## hexagonal LaHg2 (P6/mmm), (0001)-plane biaxial strain: -1%
PET-OMat-S (machine-learned potential) results
minimum optical phonon frequency ω_min at the Γ point (imaginary modes negative): 33.46 cm-1

## L12 AuCu3
EAM (force field) results
minimum optical phonon frequency ω_min at the Γ point (imaginary modes negative): 122.6 cm-1

## Tl2ClI (Amm2)
MACE-MPA-0 (machine-learned potential) results
minimum optical phonon frequency ω_min at the Γ point (imaginary modes negative): -37.60 cm-1

## monoclinic TaCu (C2/m)
ADP (force field) results
remark: doubtful: it relaxed to a cell whose proportions differ from the given one's by over 8%
minimum optical phonon frequency ω_min at the Γ point (imaginary modes negative): -37.13 cm-1

## antifluorite Li2O, (110)-plane biaxial strain: +3.6%
rigid-ion Morse (force field) results
minimum optical phonon frequency ω_min at the Γ point (imaginary modes negative): 420.0 cm-1

## cubic perovskite LaAlO3
PET-OMat-S (machine-learned potential) results
minimum optical phonon frequency ω_min at the Γ point (imaginary modes negative): 134.6 cm-1

## rhombohedral MoSTe (R3m), -2.4% biaxial strain parallel to (0001), zero out-of-plane strain
r2SCAN+D3(BJ) results
minimum optical phonon frequency ω_min at the Γ point (imaginary modes negative): 166.4 cm-1

## cubic NaGe3 (Pm-3m)
PET-OMAD-S (machine-learned potential) results
minimum optical phonon frequency ω_min at the Γ point (imaginary modes negative): -91.60 cm-1